First-principles data

* YMoN3 (C2/c), (001) surface, 11.5 Å film: N12 electron affinity 4.0 eV
* Sr2Ag2PBi (P3m1), (11-20) surface, 6.9 Å film: r²SCAN electron affinity 2.8 eV
* cerium sulfide (Ce2S3), slab cut parallel to the (001) plane, approximately 8 Å thick: r²SCAN electron affinity 3.6 eV
* radium silver tin sulfide (RaAg2SnS4) (No. 23), (010) face, film 10.8 angstroms in thickness: SCAN+rVV10 electron affinity 4.1 eV